[r²SCAN] Zr6Ru7Ga17 (Fm-3m): average formation energy E_f for a vacancy set = 0.63 eV